methylated amorphous SiO2 (a model of SiOCH), with 2.8 Si-CH3 and 1.4 OH per nm², carrying the product of O-H* + Ru(dmbd)(CO)3 → O-Ru(CO)3(dmbd·H)*, reaction Ru(CO)3(dmbd·H)* + H2 → Ru(CO)2(dmbd·H)(H2)* + CO, 1.45 nm² supercell, gas pressure 10 Pa by transition-state theory on optB88-vdW//r2SCAN+rVV10 (remark: not checked against measurements; one patch of a glass that a learned potential made; the ligand could probably leave far faster unaided; the saddle may be that of another motion; the slab may have a lower form; with estimated vibrations) => log10 of the net rate per site in s⁻¹ at 150 °C, ignoring competing reactions -12.2, log10 of the net rate per site in s⁻¹ at 250 °C, ignoring competing reactions -9.1, log10 of the net rate per site in s⁻¹ at 350 °C, ignoring competing reactions -7.0, log10 of the net rate per site in s⁻¹ at 450 °C, ignoring competing reactions -5.5
amorphous TiO2 with 4.1 OH per nm², reaction Hacac → acac* + H* (by O-H scission; Hacac = acetylacetone (enol)), 1.46 nm² cell, gas at 10 Pa by transition-state theory on ωB97M-V//r2SCAN+rVV10 (remark: r2SCAN+rVV10 missed its lab check on sticking probabilities; no saddle was found; one patch of a glass that a learned potential made; the product can fall back, so it assumes a further step that takes 1 s) => log10 of the net rate per site in s⁻¹ at 150 °C, ignoring competing reactions -0.1, log10 of the net rate per site in s⁻¹ at 250 °C, ignoring competing reactions -2.9, log10 of the net rate per site in s⁻¹ at 350 °C, ignoring competing reactions -4.7, log10 of the net rate per site in s⁻¹ at 450 °C, ignoring competing reactions -6.1
amorphous Si3N4 with 4.3 NH2 and 4.3 NH per nm², reaction N-[C3H7Cl2Si]* + Ru(EtCp)2 → N-Ru(EtCp)* + [C3H7Cl2Si]EtCp (Ru(EtCp)2 = bis(ethylcyclopentadienyl)ruthenium) at a full inhibitor layer of trichloro(propyl)silane (bound by Si(nPr)Cl3 + H* → SiC3H7Cl2* + HCl; 2.6 per nm²), 1.16 nm² cell, gas at 10 Pa by transition-state theory on r2SCAN+rVV10 (remark: not checked against measurements; from a constrained structure, not a true saddle; its edge-sharing tetrahedra may be unusually reactive; one patch of a glass that a learned potential made; the final products' energy is unknown; the slab has a lower form; with estimated vibrations) => log10 of the net rate per site in s⁻¹ at 150 °C, ignoring competing reactions -66.2, log10 of the net rate per site in s⁻¹ at 250 °C, ignoring competing reactions -53.8, log10 of the net rate per site in s⁻¹ at 350 °C, ignoring competing reactions -45.4
clean W(110), reaction Hf(OtBu)4 → C16H35HfO4* + H* (by C-H scission; Hf(OtBu)4 = tetrakis(tert-butoxo)hafnium) at a full inhibitor layer of 3-hexyne (bound by hexyne → C6H9* + ½ H2; 3.4 per nm²), 1.48 nm² supercell, gas pressure 10 Pa by transition-state theory on optB88-vdW//r2SCAN+rVV10 (remark: not checked against measurements; assumes that the H is carried off; with estimated vibrations) => log10 of the net rate per site in s⁻¹ at 150 °C, ignoring competing reactions -26.3, log10 of the net rate per site in s⁻¹ at 250 °C, ignoring competing reactions -22.7, log10 of the net rate per site in s⁻¹ at 350 °C, ignoring competing reactions -20.2
a-Al2O3 (7.2 OH/nm²), reaction [C2H3O2]* + MoF6 → F* + [C2H3O2]MoF5* at a full inhibitor layer of acetic acid (bound by AcOH + OH* → C2H3O2* + H2O; 5.4 per nm²), 1.11 nm² supercell, gas pressure 10 Pa by transition-state theory on HSE06-D3(BJ)//r2SCAN+rVV10 (remark: not checked against measurements; from a constrained structure, not a true saddle; one patch of a glass that a learned potential made; other bonds change too; the constraint may raise the top; the product can fall back, so it assumes a further step that takes 1 s; the reference layer relaxed to a lower form; the slab has a lower form; with estimated vibrations) => log10 of the net rate per site in s⁻¹ at 250 °C, ignoring competing reactions -27.5, log10 of the net rate per site in s⁻¹ at 400 °C, ignoring competing reactions -24.6, log10 of the net rate per site in s⁻¹ at 550 °C, ignoring competing reactions -22.7
clean Ru(0001), reaction AlCl3 → AlCl2* + Cl* at a full inhibitor layer of aniline (bound by aniline → C6H6N* + ½ H2; 1.9 per nm²), less one molecule per cell,, 1.57 nm² supercell, gas pressure 10 Pa by transition-state theory on rev-vdW-DF2//r2SCAN+rVV10 (remark: not checked against measurements; the product can fall back, so it assumes a further step that takes 1 s; with estimated vibrations) => log10 of the net rate per site in s⁻¹ at 150 °C, ignoring competing reactions 4.1, log10 of the net rate per site in s⁻¹ at 250 °C, ignoring competing reactions 3.7, log10 of the net rate per site in s⁻¹ at 350 °C, ignoring competing reactions 3.2
a-HfO2 (6.7 OH/nm²), reaction RuCpEt(CO)2 → Ru(C5H5)(CO)2* + Et* (RuCpEt(CO)2 = dicarbonyl(cyclopentadienyl)(ethyl)ruthenium), 1.19 nm² supercell, gas pressure 10 Pa by transition-state theory on rev-vdW-DF2//r2SCAN+rVV10 (remark: this method missed its lab check on sticking probabilities; a lower path may exist; a structure isn't fully relaxed; one patch of a glass that a learned potential made; the product can fall back, so it assumes a further step that takes 1 s; the saddle may be that of another motion; with estimated vibrations) => log10 of the net rate per site in s⁻¹ at 150 °C, ignoring competing reactions -21.9, log10 of the net rate per site in s⁻¹ at 250 °C, ignoring competing reactions -20.5, log10 of the net rate per site in s⁻¹ at 350 °C, ignoring competing reactions -19.7, log10 of the net rate per site in s⁻¹ at 450 °C, ignoring competing reactions -19.0
clean Cu(111), reaction [C4H9S]* + Hf(NMe2)4 → NMe2* + [C4H9S]Hf(NMe2)3 (Hf(NMe2)4 = tetrakis(dimethylamido)hafnium) at a full inhibitor layer of butanethiol (bound by BuSH → C4H9S* + ½ H2; 6.1 per nm²), less one molecule per cell,, 1.48 nm² supercell, gas pressure 10 Pa by transition-state theory on r2SCAN+rVV10 (remark: not checked against measurements; a surface atom is drawn up, over an unknown barrier; an inhibitor lifts off the surface, over an unknown barrier; from a constrained structure, not a true saddle; the final products' energy is unknown; with estimated vibrations) => log10 of the net rate per site in s⁻¹ at 150 °C, ignoring competing reactions -40.4, log10 of the net rate per site in s⁻¹ at 250 °C, ignoring competing reactions -33.7, log10 of the net rate per site in s⁻¹ at 350 °C, ignoring competing reactions -29.1
hydroxylated m-ZrO2(-111) surface (4.5 bridging OH/nm²), reaction [C4H8O]H* + Ru(EtCp)2 → [C4H8O]Ru(EtCp)* + EtCpH (Ru(EtCp)2 = bis(ethylcyclopentadienyl)ruthenium) at a full inhibitor layer of butanal (bound by butanal + H* → C4H9O*; 3.0 per nm²), 1.33 nm² supercell, gas pressure 10 Pa by transition-state theory on ωB97M-V//r2SCAN+rVV10 (remark: not checked against measurements; from a constrained structure, not a true saddle; the separated products may be too high; with estimated vibrations) => log10 of the net rate per site in s⁻¹ at 150 °C, ignoring competing reactions -20.1, log10 of the net rate per site in s⁻¹ at 250 °C, ignoring competing reactions -16.6, log10 of the net rate per site in s⁻¹ at 350 °C, ignoring competing reactions -14.2